With DFT-HSE06, we obtain for H-adatom-decorated Zr_W in isolated 1L 2H-WS2 (remark: the same atoms are lower as another defect; not checked against measurements) a complex binding energy (neutral pair from neutral constituents, positive means attraction) of 1.72 eV.
Calculations on an adjacent V_W–H_ad pair in a free-standing 2H-WSe2 monolayer with r²SCAN+rVV10 (remark: not checked against measurements) yield a complex binding energy (neutral pair from neutral constituents, positive means attraction) of 2.22 eV.